Computed values

With PBEsol on HSE06 geometries, we obtain for W replacing Hf (W_Hf) in baddeleyite-type HfO2 (charge -2, spin 1, about C1 symmetry, nucleus: W with 6 O at 2.03 to 2.36 Å, part of the defect and with the most spin) (remark: transition-metal guests' couplings missed their lab check; this charge is never the stable one; the orbital term is left out, and may be large; the isotropic part lacks core polarization) an axial ¹⁸³W hyperfine coupling b (A∥ = a + 2b) of 6.87 MHz.
Calculations on Ru_6/CoSi2(111) (bare, Si-Co-Si-terminated) (most stable cluster geometry obtained, surface reaction not included) with r²SCAN+rVV10 (remark: this method missed its lab check; the flat form isn't level) yield a binding energy per atom against isolated adatoms (positive if bound) of -0.67 eV, an energy to detach one atom as an isolated adatom of -0.75 eV, an energy per atom relative to the bulk metal of 0.40 eV and a binding energy per atom against free atoms (positive if bound) of 6.27 eV.
Calculations on the reaction RhO(CH2CHCHCH2)* → Rh(CH2CHCHCH2)* + O* on Rh(211) with optB88-vdW//rev-vdW-DF2 (remark: the same calculation in rev-vdW-DF2 missed its lab check) yield an activation barrier from the adsorbed reactant of 0.21 eV.
Calculations on Nb5N6 (P63/mcm) (at the r2SCAN equilibrium geometry) with LAK yield a mean Fermi velocity of 2.89 ×10⁵ m/s.
Calculations on Ta on Si's site in beta-Si3N4 (P63/m) (charge +1) with r2SCAN yield a displacement of Ta from the lattice site of 0.12 Å.
Calculations on a Ga atom (bonded to 4 O at 1.84 to 1.92 Å) in non-crystalline In–Ga–Zn oxide with [In]:[Ga]:[Zn] = 2:3:1 (pristine, quenched model 1) with LAK on r²SCAN geometries (remark: such values missed their lab check; a learned potential made the glass) yield a quadrupole coupling C_Q of ⁷¹Ga of -11.9 MHz.
Calculations on a surface O atom (bonded to H and Zn; accepting an H bond from O; 0.2 Å above the adsorbate-free surface's top heavy atom) beside the adsorbed product of the step O-H* + ZrCl4 → O-ZrCl3* + HCl on hydroxylated wurtzite ZnO(0001) (5.6 bridging OH/nm²) (surface coverage 0.92 nm⁻²) with r²SCAN ΔSCF on r²SCAN+rVV10 geometries (remark: its lab check passed, but had no case like this; the slab has an unscreened polarization field; the slab's own field lowers the top's lines by roughly 0.2 eV against the substrate's; the product may have lower forms) yield a core-level O 1s binding energy (from the vacuum level of the adsorbate-free surface, calibrated to one measured line) of 534.14 eV, a core-level O 1s binding-energy shift (relative to the substrate's own line) of 0.86 eV and an initial-state part of the O 1s shift (relative to the substrate's own line) of -0.23 eV.
With r²SCAN+rVV10//rev-vdW-DF2, we obtain for the ring-to-chain isomerization of adsorbed C6 on Si-terminated NbSi2(10-12) (chain-C6: a chain of bare carbon atoms, ring-C6: a ring of bare carbon atoms) (remark: not checked against measurements; the surface itself rearranges) a reaction energy (each species adsorbed separately) of -0.96 eV.
With r²SCAN+rVV10 on rescaled r²SCAN geometries, we obtain for H at a vacancy trap site in Ru (P63/mmc) (H in 3-fold Ru coordination) a binding energy of interstitial H to the vacancy (positive if they attract, without zero-point energy) of 0.52 eV and a binding energy of interstitial H to the vacancy (positive if they attract, with zero-point energy from r2SCAN) of 0.52 eV.
With ωB97M-V//ωB97X-D3(BJ), we obtain for the gas-phase dissociative ionization e⁻ + AlMe(OMe) → AlMe⁺ + OCH3 + 2 e⁻ (remark: not checked against measurements) a thermochemical threshold energy at 0 K of 10.92 eV.
Calculations on a pair of neutral Sr and Re atoms in vacuum (for the lowest-energy unrestricted determinant found) with scalar-relativistic PBE0 (remark: unlike r2SCAN's) yield a net number of unpaired spins (1.8 Å apart) of 3.
With rev-vdW-DF2, we obtain for SiH3N(CH3)2 adsorbed on Si-terminated ZrSi2(021) (axes c < a < b) (remark: this method missed its lab check) an adsorption energy (negative if bound) of -1.17 eV and a formation energy (against CH4(g), NH3(g), SiH4(g) and H2(g)) of 0.45 eV.
Calculations on N_O in amorphous In-Ga-Zn-O (In:Ga:Zn = 1:2:1) with DD-PBE0 (remark: a learned potential made the glass; not checked against measurements, and a related check on crystals missed; the sites that gave a value needn't be typical) yield a standard deviation over sites of the reaction energy of filling the O vacancy (from ½N2, charge 0 when empty and -1 when filled, Fermi level at the conduction band minimum) of 0.36 eV and a standard deviation over sites of the reaction energy of filling the O vacancy (from ½N2, charge +2 when empty and -1 when filled, Fermi level at the conduction band minimum) of 0.59 eV.
With ωB97M-V/SMD//B3LYP-D4, we obtain for the aqueous cleavage of the Si-O bond of Si(OH)F2-OSiH3 (a cluster model of SiO2) by F⁻ (3 further explicit waters, etchant at 1 mol/L, an alternative to the lowest path found, associative path) (remark: this method missed its lab check; rough, as a constrained structure stands in for a saddle) a Gibbs energy barrier at 25 °C (largest rise from the reactants or any minimum reached first) of 72.8 kJ/mol.
Calculations on AbBcBbA BcCaCcB-stacked bilayer WSi2N4 with parallel layer orientation (stacking listed bottom to top, anions in uppercase, under an out-of-plane electric field D/ε0, positive pointing up, fixed atomic positions, step = top minus bottom vacuum potential, excluding the drop of the applied field itself) with r²SCAN+rVV10 (remark: not checked against measurements) yield an electrostatic potential step at 2 V/nm of 3196.8 mV.
With ωB97M-V/SMD//B3LYP-D4, we obtain for the first intermediate in the aqueous cleavage of the Ge-H bond of Ge(SiH3)(OH)2-H (a cluster model of SiGe) by F⁻ (3 further explicit waters, etchant at 1 mol/L, associative path; at this point: adduct) a Ge-H Wiberg bond order (bond to the leaving group) of 0.90, an intrinsic atomic orbital charge on the central Ge of 1.03 e, an intrinsic atomic orbital charge on the leaving H of -0.13 e and a Ge-F Wiberg bond order (new bond) of 0.27.
Calculations on W on Hf's site in HfZrO4 (Pc) (net spin 2 μB at charge 0 and 3 μB at charge -1) with DD-r²SCAN (remark: from an extrapolated curve; such barriers missed their lab check, and real ones can be far lower) yield a classical capture barrier from the configuration-coordinate curves (electron capture at charge 0) of 0.00 eV and a Marcus capture barrier (electron capture at charge 0) of 0.00 eV.
Calculations on N replacing O adjacent to N replacing O (N_O–N_O) in beta-Ga2O3 (C2/m) (lowest-energy configuration for each charge state) with r2SCAN (remark: not checked against measurements) yield a relaxation volume (charge 0) of 2.8 Å³, a slope of the formation energy with tensile biaxial strain in the (001) plane (charge 0) of -195 meV/% and a slope of the formation energy with tensile strain under uniaxial stress along [100] (charge 0) of -91 meV/%.
With HSE06 ΔSCF, we obtain for an As atom (bonded to 4 Ga at 2.45 to 2.46 Å; 2.1 Å into the GaAs from the interface) in a stack of coherent epitaxial film of In0.5Ga0.5P on the (001) surface of GaAs (remark: atoms' shifts narrowly missed their lab check; one small model of the interface; the alloy is an ordered stand-in) a core-level As 3d binding-energy shift (relative to the mean line inside the GaAs) of 0.00 eV.
Calculations on Co replacing Ga (Co_Ga) in GaAs (defect charge -1, spin moment 3 μ_B, concentration 1·10²⁰ cm⁻³, RTA solution at T = 300 K, neglecting scattering by free electrons and holes) with PBEsol (partly with r²SCAN force constants) + T-matrix and Boltzmann transport (remark: the same calculation in r2SCAN missed its lab check on dopants that give free carriers; the defect's scattering is probably a little low; leaves out scattering by the defect's spin or reorientation; the change in the bonds probably reaches beyond the atoms calculated) yield a phonon frequency (below which 50% of the heat is carried) of 1.5 THz and a phonon mean free path (below which 50% of the heat is carried) of 230 nm.
With PBE0-D3(BJ)/SMD//B3LYP-D4, we obtain for HF2⁻-induced rupture of the Si–C bond of Si(OH)3-C(SiH3)3 (a molecular model of SiC or SiCO) in aqueous media (microsolvated by 3 extra waters, 1 mol/L etchant, associative route) (remark: this method missed its lab check; in ωB97M-V/SMD it lies below a neighboring minimum, so is no barrier from that side) a Gibbs energy of the third transition state relative to the separated reactants (3 H transfers, 25 °C) of 44.1 kJ/mol.
Calculations on a pair of neutral Te and Tl atoms in vacuum (lowest electronic state found, interaction energy divided by the bare nuclear Coulomb repulsion) with scalar-relativistic r²SCAN (remark: not checked against measurements; lacks spin-orbit coupling, which matters here) yield a screening function (2 Å apart) of 8.88e-05, a screening function (2.2 Å apart) of -2.35e-05 and a screening function (2.4 Å apart) of -7.91e-05.
With LC-ωPBE-D3(BJ)/SMD//B3LYP-D4, we obtain for HF/H3PO4-induced Si–O scission in Si(OH)2F-OSiH3 (a cluster mimicking SiO2) in aqueous medium (reactants plus 3 explicit H2O, preformed etchant complex conc. 1 M, associative mechanism) (remark: this method missed its lab check) a Gibbs energy of the reactant complex relative to the separated reactants (25 °C) of 19.6 kJ/mol, a Gibbs energy of the first transition state relative to the separated reactants (Si-F forms, 25 °C) of 48.1 kJ/mol, a Gibbs energy of the first intermediate relative to the separated reactants (adduct, 25 °C) of 26.8 kJ/mol, a Gibbs energy of the second transition state relative to the separated reactants (H transfer, 25 °C) of 39.3 kJ/mol, a Gibbs energy of the second intermediate relative to the separated reactants (adduct, 25 °C) of 28.9 kJ/mol and a Gibbs energy of the product complex relative to the separated reactants (25 °C) of 31.9 kJ/mol.
Calculations on planar-constrained hexagonal h-Al0.83Sc0.17N with 2.08% of the cations replaced by Lu (σ = 0, single SQS configuration, Al39Sc8LuN48) with PBEsol (remark: not checked against measurements) yield an energy relative to the wurtzite phase of 104.3 meV per formula unit.